Relaxed structures from a DFT study of interstitial C near the interface of SiO2 on 4H-SiC(1-100)

They can include metastable forms and reference structures, such as a clean host or a free molecule. Learned potentials proposed many of the starting structures, and made any amorphous part.

A periodic cell (C81H4O69Si112, charge +1, net moment 1 μB), relaxed in HSE06:
266
Lattice="12.3112 0 0 0 10.0772 0 -0.1149 0.7693 25.09" pbc="T T T"
Si 7.648 5.189 0.194
Si 4.508 5.289 0.202
C 7.778 7.084 0.21
C 4.607 7.179 0.179
H 3.034 10.02 0.172
Si 1.475 5.295 0.336
C 1.493 7.181 0.253
Si 10.761 5.152 0.366
C 10.75 7.043 0.383
Si 3.019 2.796 1.126
C 9.16 4.546 1.139
C 6.084 4.628 1.074
Si 6.17 7.739 1.076
Si 3.054 7.762 1.145
Si -0.003 2.654 1.17
Si 9.202 2.706 1.231
C 12.304 4.538 1.195
C 3.032 4.679 1.205
Si 9.228 7.757 1.22
Si 12.289 7.762 1.201
C 3.053 9.632 1.199
C 6.185 9.643 1.166
C 12.251 9.642 1.206
C 9.209 9.656 1.194
Si 6.118 2.791 1.263
Si 4.596 0.197 2.023
C 1.54 2.089 2.039
C 4.564 2.101 1.978
Si 1.51 0.196 2.056
Si 7.686 0.187 2.102
Si 10.743 0.189 2.111
C 7.642 2.088 2.065
C 10.75 2.083 2.07
Si 6.118 5.243 2.912
Si 9.19 5.218 2.93
C 3.059 7.143 2.928
C 6.156 7.131 2.873
Si 12.288 5.206 2.965
Si 3.045 5.257 2.967
C 9.214 7.112 2.962
C 12.292 7.105 2.954
Si 1.518 2.713 3.824
Si 4.579 2.718 3.812
Si 7.66 2.715 3.849
Si 10.75 2.709 3.839
C 4.591 4.605 3.81
C 7.65 4.6 3.808
C 10.732 4.595 3.823
Si 7.676 7.743 3.829
Si 1.517 7.751 3.838
Si 4.603 7.76 3.797
C 1.509 9.639 3.827
C 4.605 9.65 3.799
C 7.676 9.632 3.848
C 1.516 4.601 3.852
Si 10.757 7.735 3.851
C 10.745 9.625 3.859
Si 3.054 0.188 4.704
Si 6.131 0.191 4.715
Si 9.214 0.186 4.742
Si 12.288 0.188 4.731
C 3.053 2.084 4.693
C 6.118 2.085 4.687
C 9.207 2.083 4.712
C 12.287 2.085 4.707
Si 1.508 5.231 5.628
Si 4.59 5.233 5.596
Si 7.665 5.232 5.599
Si 10.741 5.23 5.606
C 1.515 7.125 5.613
C 4.601 7.129 5.574
C 7.672 7.123 5.594
C 10.75 7.119 5.615
Si 3.047 2.71 6.475
Si 6.127 2.71 6.466
Si 9.213 2.711 6.496
Si 12.279 2.711 6.486
C 3.055 4.6 6.495
C 6.123 4.597 6.464
C 9.207 4.599 6.483
C 12.27 4.6 6.499
Si -0.028 7.746 6.511
Si 3.061 7.746 6.49
Si 6.136 7.75 6.48
Si 9.212 7.748 6.498
C -0.027 9.634 6.498
C 3.052 9.635 6.476
C 6.135 9.637 6.477
C 9.216 9.636 6.502
C 1.5 2.083 7.35
C 4.591 2.081 7.321
C 7.667 2.084 7.347
C 10.753 2.091 7.391
Si 1.51 10.266 7.377
Si 4.592 10.264 7.357
Si 7.675 10.268 7.373
Si 10.755 10.27 7.399
Si 6.123 5.229 8.238
C 6.146 7.12 8.241
Si 3.055 5.227 8.287
Si 9.211 5.232 8.267
Si 12.262 5.229 8.286
C -0.037 7.122 8.288
C 3.063 7.121 8.268
C 9.212 7.125 8.267
Si 1.488 2.701 9.125
Si 4.595 2.708 9.079
Si 7.665 2.712 9.121
C 1.49 4.59 9.145
C 7.657 4.598 9.092
Si 4.623 7.735 9.143
C 4.598 9.619 9.116
C 7.683 9.637 9.138
Si 10.754 2.717 9.185
C 4.609 4.597 9.163
C 10.728 4.608 9.209
Si 1.514 7.746 9.155
Si 7.676 7.752 9.152
Si 10.732 7.752 9.187
C 1.503 9.633 9.15
C 10.758 9.641 9.172
C 3.054 2.048 9.902
C 6.111 2.073 9.948
C 9.197 2.083 10.012
Si 3.062 10.229 10.006
Si 6.13 10.268 9.989
Si 9.218 10.278 10.044
C -0.013 2.1 10.1
Si -0.021 10.273 10.084
Si 7.648 5.238 10.841
Si 1.481 5.237 10.916
C 1.518 7.128 10.927
C 4.667 7.116 10.923
C 7.681 7.137 10.929
Si 4.649 5.222 10.978
Si 10.716 5.26 11.019
C 10.71 7.153 10.988
Si 3.036 2.701 11.602
Si 6.068 2.678 11.704
C 3.033 4.589 11.732
Si 9.21 2.688 11.787
C 6.207 4.551 11.845
C 9.118 4.567 11.777
Si 3.111 7.697 11.768
Si -0.031 7.764 11.805
Si 6.176 7.808 11.825
C 3.076 9.57 11.784
C 6.139 9.681 11.75
C 9.222 9.7 11.829
Si -0.012 2.754 11.919
C -0.047 4.65 11.922
Si 9.173 7.824 11.869
C -0.018 9.628 11.878
C 1.615 2.052 12.643
C 4.515 2.094 12.576
C 7.604 2.124 12.624
Si 4.593 10.282 12.641
C 10.736 2.089 12.704
Si 1.571 10.223 12.684
Si 7.649 10.336 12.662
Si 10.762 10.295 12.787
O 8.693 4.945 13.128
O 3.283 6.923 13.216
O 12.234 7.102 13.302
Si 2.986 5.334 13.439
Si 7.153 4.448 13.51
O 6.384 7.507 13.45
O 8.968 7.571 13.497
Si 0.078 5.509 13.612
H 10.669 2.48 13.728
O 2.121 2.53 13.921
O 7.313 2.836 13.861
H 4.633 9.83 14.045
Si 3.761 2.779 14.112
O 1.561 5.25 14.179
O 1.732 9.716 14.212
O 7.607 9.73 14.174
O 3.998 4.403 14.309
Si 7.654 8.104 14.325
O 10.818 9.833 14.358
O 6.631 5.12 14.845
O 11.388 5.095 14.807
O 4.191 2.081 15.475
O 2.789 7.739 15.736
Si 1.76 8.999 15.657
O 7.652 7.83 15.918
O 0.233 8.529 15.949
Si 11.184 9.417 15.886
O 11.03 3.096 16.447
Si 11.343 4.682 16.369
Si 6.105 5.156 16.369
O 5.07 6.402 16.457
O 9.951 8.689 16.605
O 2.286 10.09 16.746
O 11.517 0.62 16.793
Si 3.982 7.52 16.823
Si 4.204 2.831 16.909
O 5.491 3.778 16.947
O 2.963 3.848 17.1
O 0.458 4.926 17.136
O 10.134 5.439 17.106
O 4.624 9.014 17.087
O 7.427 5.264 17.241
Si 8.503 8.352 17.233
Si 11.704 2.035 17.461
O 0.939 2.423 17.716
Si 3.596 10.142 17.709
Si 1.539 3.923 17.832
O 4.189 1.56 17.917
Si 8.793 5.528 18.003
O 7.768 9.627 17.976
O 3.243 7.103 18.211
O 8.67 7.137 18.328
O 11.038 2.143 18.924
O 8.857 4.367 19.156
O 3.2 9.595 19.185
O 1.812 4.332 19.372
Si 3.328 8.016 19.544
Si 8.001 10.198 19.506
O 9.571 9.79 19.645
O 7.874 1.78 19.802
O 4.808 7.756 20.14
Si 8.555 3.245 20.313
O 11.687 8.171 20.357
Si 11.283 2.168 20.52
O 2.08 7.629 20.472
O 6.995 9.306 20.488
Si 10.669 9.387 20.749
Si 1.201 4.347 20.86
O 11.533 0.653 21.045
O 0.196 3.093 21.016
Si 6.105 8.035 21.045
O 9.905 2.793 21.087
O 0.394 5.747 21.052
Si 0.608 7.354 21.062
O 6.956 6.659 21.22
O 7.805 4.175 21.463
O 2.425 4.165 21.952
O 9.689 8.995 21.971
Si 7.819 5.651 22.159
O 9.246 6.441 22.373
O 5.481 8.232 22.529
O 0.604 7.89 22.581
Si 9.381 7.906 23.081
O 2.926 8.91 23.121
O 5.704 3.311 23.433
Si 2.721 4.532 23.492
Si 4.455 8.812 23.597
O 7.332 5.488 23.725
Si 1.393 8.772 23.65
O 0.793 10.299 23.704
O 4.993 10.372 23.704
O 7.706 0.848 23.85
O 4.057 5.464 23.777
O 10.528 0.893 23.913
O 1.433 5.415 23.934
O 8.002 8.251 23.928
H 10.698 5.506 24.046
O 10.643 8.136 24.077
Si 6.234 0.865 24.519
C 5.93 2.812 24.46
Si 12.019 1.043 24.582
Si 9.115 1.198 24.627
O 2.889 3.281 24.568
O -0.066 2.66 24.783
O 9.024 2.819 24.821

A periodic cell (C81H4O69Si112), relaxed in HSE06:
266
Lattice="12.3112 0 0 0 10.0772 0 -0.1149 0.7693 25.09" pbc="T T T"
Si 7.636 5.19 0.206
Si 4.513 5.297 0.21
C 7.778 7.083 0.213
C 4.607 7.184 0.189
H 3.038 10.021 0.174
Si 1.475 5.291 0.337
C 1.493 7.179 0.257
Si 10.753 5.148 0.375
C 10.749 7.039 0.388
Si 3.029 2.796 1.133
C 9.156 4.541 1.145
C 6.078 4.648 1.089
Si 3.06 7.766 1.144
Si 6.172 7.762 1.075
Si -0.005 2.652 1.174
Si 9.189 2.694 1.231
Si 6.115 2.781 1.163
C 12.301 4.537 1.2
C 3.029 4.681 1.212
Si 9.225 7.761 1.218
Si 12.289 7.761 1.201
C 3.054 9.635 1.203
C 6.184 9.644 1.152
C 12.252 9.64 1.212
C 9.212 9.655 1.2
Si 4.61 0.21 2.009
C 1.539 2.091 2.044
C 4.564 2.11 1.991
Si 1.513 0.198 2.055
Si 7.673 0.196 2.086
Si 10.739 0.189 2.11
C 7.638 2.092 2.071
C 10.749 2.083 2.075
Si 6.114 5.247 2.898
Si 9.184 5.215 2.929
C 3.059 7.147 2.932
C 6.155 7.137 2.878
Si 12.286 5.206 2.965
Si 3.046 5.259 2.967
C 9.212 7.112 2.963
C 12.292 7.106 2.958
Si 1.52 2.714 3.824
Si 4.58 2.717 3.794
Si 7.655 2.714 3.832
Si 10.746 2.709 3.838
C 4.59 4.609 3.814
C 7.647 4.603 3.81
C 10.731 4.596 3.827
Si 7.671 7.749 3.824
Si 10.753 7.737 3.847
Si 1.519 7.753 3.836
Si 4.608 7.767 3.792
C 1.509 9.641 3.831
C 7.676 9.636 3.846
C 4.604 9.655 3.799
C 1.514 4.603 3.856
C 10.745 9.626 3.863
Si 3.057 0.193 4.699
Si 6.131 0.196 4.707
Si 9.209 0.19 4.736
Si 12.288 0.19 4.728
C 3.053 2.089 4.699
C 6.117 2.088 4.69
C 9.205 2.087 4.717
C 12.286 2.087 4.712
Si 1.507 5.233 5.626
Si 4.59 5.235 5.589
Si 7.662 5.234 5.592
Si 10.739 5.231 5.604
C 1.514 7.127 5.616
C 4.6 7.132 5.577
C 7.671 7.126 5.596
C 10.749 7.121 5.617
Si 3.046 2.712 6.47
Si 6.126 2.711 6.458
Si 9.211 2.712 6.492
Si 12.278 2.713 6.484
C 3.055 4.603 6.499
C 6.122 4.599 6.467
C 9.206 4.601 6.485
C 12.269 4.602 6.503
Si -0.029 7.748 6.508
Si 3.062 7.749 6.486
Si 9.21 7.75 6.495
Si 6.136 7.752 6.476
C -0.027 9.636 6.5
C 3.051 9.638 6.478
C 6.134 9.64 6.478
C 9.216 9.638 6.504
C 4.591 2.084 7.324
C 7.665 2.086 7.35
C 1.499 2.085 7.354
C 10.752 2.094 7.394
Si 1.51 10.268 7.374
Si 4.592 10.266 7.353
Si 7.673 10.27 7.369
Si 10.753 10.272 7.396
Si 6.123 5.231 8.234
C 6.145 7.123 8.243
Si 3.054 5.228 8.284
Si 9.209 5.234 8.264
Si 12.261 5.231 8.284
C -0.037 7.123 8.29
C 3.063 7.123 8.271
C 9.212 7.127 8.269
Si 1.488 2.702 9.123
Si 4.594 2.71 9.076
Si 7.664 2.713 9.117
C 1.489 4.592 9.148
C 7.656 4.6 9.094
Si 4.623 7.737 9.141
Si 7.676 7.754 9.149
C 4.598 9.621 9.117
C 7.682 9.639 9.14
Si 10.752 2.718 9.183
C 4.609 4.599 9.165
C 10.727 4.61 9.211
Si 1.514 7.747 9.153
Si 10.731 7.753 9.184
C 1.503 9.634 9.152
C 10.758 9.643 9.173
C 3.053 2.05 9.904
C 6.11 2.075 9.95
C 9.196 2.085 10.014
Si 3.062 10.231 10.004
Si 6.13 10.269 9.987
Si 9.218 10.279 10.042
C -0.014 2.101 10.102
Si -0.022 10.274 10.082
Si 7.648 5.239 10.84
Si 1.48 5.238 10.914
C 1.517 7.129 10.929
C 4.667 7.117 10.925
C 7.68 7.138 10.931
Si 4.648 5.224 10.975
Si 10.715 5.261 11.017
C 10.709 7.155 10.99
Si 3.035 2.702 11.601
Si 6.068 2.68 11.702
C 3.033 4.59 11.734
Si 9.209 2.689 11.786
C 6.207 4.552 11.847
C 9.117 4.568 11.779
Si 3.111 7.699 11.767
Si -0.032 7.764 11.805
Si 6.176 7.81 11.826
C 3.075 9.571 11.786
C 6.139 9.683 11.752
C 9.221 9.701 11.83
Si -0.013 2.755 11.918
C -0.048 4.651 11.923
Si 9.172 7.825 11.868
C -0.019 9.629 11.879
C 1.615 2.054 12.644
C 4.514 2.096 12.578
C 7.603 2.126 12.625
Si 4.592 10.284 12.64
C 10.735 2.09 12.706
Si 1.571 10.225 12.683
Si 7.648 10.337 12.661
Si 10.761 10.295 12.787
O 8.692 4.946 13.131
O 3.281 6.924 13.217
O 12.232 7.102 13.303
Si 2.985 5.336 13.437
Si 7.152 4.449 13.509
O 6.385 7.511 13.453
O 8.968 7.573 13.498
Si 0.078 5.508 13.611
H 10.668 2.481 13.73
O 2.12 2.53 13.923
O 7.313 2.837 13.863
H 4.633 9.833 14.045
Si 3.76 2.781 14.112
O 1.561 5.251 14.18
O 1.731 9.719 14.214
O 7.608 9.732 14.176
O 3.996 4.405 14.311
Si 7.656 8.106 14.328
O 10.817 9.832 14.359
O 6.629 5.119 14.845
O 11.391 5.094 14.809
O 4.19 2.085 15.476
O 2.791 7.74 15.734
Si 1.761 8.999 15.657
O 7.657 7.832 15.92
O 0.235 8.526 15.947
Si 11.185 9.415 15.886
O 11.037 3.092 16.445
Si 11.345 4.678 16.371
Si 6.106 5.157 16.37
O 5.071 6.403 16.457
O 9.955 8.687 16.607
O 2.286 10.089 16.747
O 11.526 0.618 16.788
Si 3.982 7.521 16.825
Si 4.202 2.833 16.912
O 5.49 3.779 16.947
O 2.964 3.852 17.103
O 0.458 4.924 17.139
O 10.132 5.431 17.105
O 4.624 9.016 17.083
O 7.428 5.265 17.238
Si 8.506 8.348 17.241
Si 11.71 2.032 17.463
O 0.945 2.422 17.712
Si 3.596 10.141 17.713
Si 1.541 3.924 17.841
O 4.187 1.56 17.916
Si 8.793 5.517 18.009
O 7.771 9.619 17.984
O 3.24 7.105 18.208
O 8.677 7.128 18.328
O 11.046 2.137 18.922
O 8.857 4.347 19.147
O 3.201 9.59 19.185
O 1.813 4.331 19.377
Si 3.335 8.011 19.549
Si 8.003 10.185 19.523
O 9.575 9.78 19.648
O 7.878 1.769 19.804
O 4.821 7.752 20.12
Si 8.553 3.236 20.323
O 11.698 8.169 20.348
Si 11.289 2.163 20.522
O 2.086 7.621 20.47
O 6.998 9.29 20.494
Si 10.675 9.379 20.755
Si 1.206 4.348 20.873
O 11.542 0.647 21.039
O 0.2 3.091 21.01
O 0.393 5.747 21.048
O 9.911 2.784 21.083
Si 0.612 7.353 21.068
Si 6.107 8.014 21.056
O 6.963 6.642 21.209
O 7.817 4.173 21.459
O 2.425 4.172 21.957
O 9.702 8.982 21.973
Si 7.82 5.641 22.169
O 9.255 6.435 22.349
O 5.462 8.179 22.526
O 0.605 7.896 22.579
Si 9.384 7.889 23.083
O 2.929 8.894 23.122
O 5.654 3.35 23.435
Si 2.728 4.539 23.503
Si 4.465 8.805 23.604
O 7.357 5.501 23.732
Si 1.401 8.77 23.657
O 0.796 10.296 23.709
O 5.011 10.338 23.682
O 7.728 0.791 23.846
O 4.022 5.515 23.782
O 10.532 0.879 23.916
O 1.418 5.407 23.936
O 8.007 8.222 23.923
H 10.691 5.503 24.054
O 10.647 8.121 24.077
Si 6.22 0.95 24.484
C 5.925 2.798 24.476
Si 12.017 1.038 24.587
Si 9.105 1.183 24.619
O 2.87 3.291 24.577
O -0.068 2.656 24.788
O 9.041 2.806 24.824

A periodic cell (C81H4O69Si112, charge -1, net moment 1 μB), relaxed in HSE06:
266
Lattice="12.3112 0 0 0 10.0772 0 -0.1149 0.7693 25.09" pbc="T T T"
C 4.663 7.2 0.129
C 1.521 7.148 0.234
H 3.069 10.014 0.189
Si 1.477 5.245 0.336
Si 7.664 5.163 0.329
C 7.795 7.078 0.284
Si 10.772 5.13 0.411
C 10.763 7.022 0.382
Si 3.062 2.807 1.107
Si 3.108 7.721 1.111
Si 6.187 7.758 1.076
Si 0.01 2.643 1.19
Si 6.129 2.709 1.182
C 9.203 4.527 1.214
C 6.094 4.573 1.155
C 3.08 4.668 1.155
Si 0.004 7.735 1.185
Si 9.249 7.757 1.236
C 3.073 9.602 1.207
C 6.196 9.649 1.189
C 12.265 9.616 1.219
C 9.226 9.65 1.22
Si 9.217 2.686 1.271
C 12.304 4.528 1.257
Si 1.535 0.181 2.047
Si 4.616 0.195 2.03
C 1.565 2.075 2.035
C 4.571 2.09 2.013
Si 7.691 0.183 2.114
Si 10.758 0.176 2.121
C 7.666 2.074 2.102
C 10.777 2.065 2.108
Si 3.081 5.231 2.915
Si 6.12 5.207 2.902
C 3.085 7.123 2.917
C 6.17 7.111 2.883
Si -0.008 5.191 2.991
Si 9.21 5.203 2.969
C -0.001 7.092 2.958
C 9.239 7.101 2.985
Si 1.544 2.7 3.813
Si 4.59 2.704 3.798
Si 7.677 2.704 3.849
C 4.598 4.59 3.831
C 7.666 4.59 3.843
Si 1.546 7.734 3.819
Si 4.626 7.741 3.787
Si 7.685 7.727 3.826
C 1.529 9.624 3.831
C 4.618 9.632 3.817
Si 10.77 2.696 3.858
C 1.545 4.588 3.855
C 10.753 4.582 3.868
Si 10.778 7.724 3.854
C 7.694 9.615 3.869
C 10.765 9.611 3.877
Si 0 0.176 4.727
Si 3.073 0.176 4.7
Si 6.145 0.18 4.712
Si 9.229 0.175 4.743
C 0.003 2.072 4.722
C 3.068 2.07 4.709
C 6.132 2.072 4.701
C 9.226 2.071 4.737
Si 1.534 5.217 5.618
Si 4.603 5.219 5.589
Si 7.68 5.219 5.605
Si 10.76 5.217 5.623
C 1.536 7.112 5.613
C 4.617 7.116 5.583
C 7.69 7.111 5.608
C 10.772 7.108 5.629
Si -0.009 2.7 6.486
Si 3.064 2.698 6.47
Si 6.142 2.698 6.459
Si 9.231 2.7 6.499
C -0.016 4.589 6.513
C 3.073 4.588 6.509
C 6.137 4.585 6.478
C 9.225 4.589 6.506
Si -0.004 7.734 6.505
Si 3.08 7.734 6.482
Si 6.152 7.738 6.475
Si 9.229 7.737 6.496
C -0.006 9.623 6.505
C 3.068 9.623 6.484
C 6.151 9.625 6.487
C 9.235 9.625 6.514
C 4.608 2.07 7.331
C 1.52 2.071 7.362
C 7.682 2.074 7.358
C 10.774 2.082 7.401
Si 1.53 10.255 7.373
Si 4.609 10.253 7.352
Si 7.69 10.258 7.369
Si 10.774 10.26 7.393
Si 6.139 5.218 8.236
C 6.162 7.11 8.248
Si -0.028 5.219 8.285
Si 3.073 5.216 8.283
Si 9.227 5.223 8.27
C -0.016 7.112 8.293
C 3.081 7.111 8.274
C 9.231 7.115 8.275
Si 1.508 2.691 9.122
Si 4.612 2.699 9.075
Si 7.681 2.703 9.118
C 7.673 4.59 9.103
Si 4.64 7.726 9.138
Si 7.693 7.743 9.146
C 4.615 9.61 9.12
C 7.699 9.628 9.142
Si 10.772 2.708 9.181
C 1.51 4.581 9.152
C 4.627 4.588 9.172
C 10.746 4.6 9.217
Si 1.534 7.737 9.151
Si 10.751 7.743 9.18
C 1.522 9.623 9.154
C 10.777 9.632 9.173
C 3.073 2.04 9.909
C 6.128 2.064 9.955
C 9.214 2.076 10.016
Si 3.081 10.221 10.001
Si 6.147 10.259 9.984
Si 9.235 10.271 10.034
C 0.006 2.091 10.102
Si -0.003 10.264 10.073
Si 7.665 5.23 10.842
Si 1.502 5.229 10.908
C 1.538 7.12 10.93
C 4.684 7.108 10.926
C 7.697 7.129 10.93
Si 4.666 5.215 10.974
Si 10.733 5.252 11.015
C 10.729 7.146 10.988
Si 3.055 2.696 11.6
Si 6.085 2.671 11.702
C 3.052 4.582 11.736
Si 9.226 2.683 11.784
C 9.135 4.563 11.785
Si 3.129 7.691 11.766
Si -0.012 7.756 11.799
Si 6.192 7.801 11.818
C 3.093 9.564 11.785
C 6.155 9.675 11.752
C 9.237 9.693 11.821
Si 0.005 2.747 11.909
C 6.223 4.543 11.851
C -0.025 4.642 11.911
Si 9.192 7.816 11.857
C 0 9.62 11.868
C 1.632 2.05 12.638
C 4.532 2.088 12.584
C 7.621 2.118 12.627
Si 4.609 10.276 12.639
C 10.755 2.082 12.699
Si 1.586 10.223 12.667
Si 7.667 10.329 12.653
Si 10.779 10.287 12.763
O 8.705 4.934 13.139
O 3.3 6.918 13.219
O -0.059 7.093 13.299
Si 3.002 5.331 13.434
O 6.401 7.498 13.445
Si 7.164 4.437 13.511
O 8.988 7.562 13.486
Si 0.1 5.496 13.588
H 10.689 2.464 13.726
O 2.134 2.52 13.922
O 7.329 2.826 13.867
H 4.648 9.826 14.045
Si 3.772 2.775 14.112
O 1.577 5.246 14.176
O 1.734 9.728 14.2
O 7.628 9.721 14.167
O 4.008 4.399 14.314
Si 7.674 8.095 14.309
O 10.831 9.811 14.328
O 11.397 5.049 14.755
O 6.631 5.105 14.846
O 4.194 2.092 15.487
Si 1.771 9.018 15.643
O 2.806 7.767 15.717
O 7.675 7.814 15.896
O 0.251 8.53 15.938
Si 11.202 9.415 15.855
Si 11.322 4.685 16.326
Si 6.091 5.175 16.363
O 5.069 6.432 16.433
O 10.978 3.111 16.456
O 9.976 8.688 16.575
O 11.532 0.641 16.721
O 2.288 10.122 16.72
Si 3.984 7.547 16.82
Si 4.179 2.851 16.918
O 5.456 3.813 16.957
O 10.108 5.499 16.985
O 2.922 3.847 17.101
O 0.429 4.935 17.099
O 4.62 9.043 17.093
O 7.403 5.295 17.244
Si 8.524 8.362 17.201
Si 11.658 2.034 17.452
O 0.883 2.443 17.727
Si 3.578 10.163 17.71
Si 1.494 3.938 17.832
O 4.171 1.581 17.927
Si 8.806 5.552 17.944
O 7.792 9.654 17.889
O 3.231 7.12 18.189
O 8.695 7.154 18.296
O 10.957 2.054 18.892
O 8.951 4.35 19.029
O 3.138 9.61 19.163
O 1.744 4.367 19.361
Si 7.962 10.239 19.428
Si 3.275 8.03 19.535
O 7.833 1.824 19.637
O 9.509 9.792 19.656
O 4.741 7.797 20.141
Si 8.505 3.271 20.19
O 1.994 7.626 20.393
O 11.622 8.188 20.392
O 6.899 9.408 20.359
Si 11.175 2.142 20.496
Si 1.082 4.356 20.839
Si 10.578 9.379 20.792
O 0.067 3.109 20.918
O 9.797 2.779 21.034
O 0.295 5.767 21.019
Si 6.068 8.131 21
O 11.436 0.654 21.075
O 6.974 6.791 21.057
Si 0.555 7.366 21.068
O 7.7 4.247 21.22
O 2.232 4.11 21.957
Si 7.724 5.689 22.023
O 9.596 8.952 21.986
O 9.186 6.398 22.359
O 5.511 8.429 22.472
O 0.661 7.886 22.576
Si 9.331 7.847 23.111
O 2.963 9.008 23.126
Si 2.46 4.524 23.505
Si 4.511 8.958 23.611
C 7.003 5.554 23.69
O 5.677 5.672 23.68
O 3.458 5.762 23.705
Si 1.443 8.778 23.656
O 0.77 10.279 23.705
O 4.999 10.525 23.758
O 10.509 0.847 23.929
O 7.675 0.907 23.902
O 1.074 5.205 24.019
O 7.999 8.227 23.989
H 10.671 5.462 24.097
O 10.635 8.062 24.057
O 2.872 3.299 24.541
Si 12 1.015 24.598
Si 6.198 1.129 24.594
Si 9.095 1.202 24.645
O -0.085 2.629 24.807
O 5.998 2.734 24.795
O 9.121 2.822 24.859
Si 4.543 6.035 24.998
